Simulation summary

In2SnS4 in Cmcm was studied in r2SCAN meta-GGA, where its density equals 5.075 g/cm³, its mean nearest-neighbor separation equals 2.614 angstrom, its unit cell dimension a equals 3.888 angstrom, its lattice parameter b equals 12.64 angstrom, its unit-cell parameter c equals 12.69 angstrom and its average distance from the In site to its 6 nearest neighbors equals 2.656 angstrom. In the lab, In11Sn5.5S22 (alloy) shows a density of 4.99 g/cm³ (single crystal, monoclinic, a = 1563.6 pm cell, X-ray). trigonal RuCoAg$_2$Al$_6$ in P3m1 was studied in r2SCAN meta-GGA, where its density equals 5.644 g/cm³, its mean nearest-neighbor separation equals 2.498 angstrom, its unit cell dimension a equals 4.199 angstrom, its unit-cell parameter c equals 10.36 angstrom and its average distance from the Ag site to its 11 nearest neighbors equals 2.734 angstrom. Within r2SCAN meta-GGA, GeSi2 in P6222 is found to have a density of 4.397 g/cm³, a mean nearest-neighbor separation of 2.685 angstrom, a unit cell dimension a of 4.904 angstrom, a unit-cell parameter c of 7.008 angstrom and an average distance from the Ge site to its 10 nearest neighbors of 2.802 angstrom. Within r2SCAN meta-GGA, rhombohedral Bi$_2$Sn$_3$Sb$_6$ in R3m is found to have a density of 7.324 g/cm³, a mean nearest-neighbor separation of 3.011 angstrom, a unit cell dimension a of 4.412 angstrom, a unit-cell parameter c of 60.71 angstrom and an average first-shell bond length around the Sb site of 3.075 angstrom.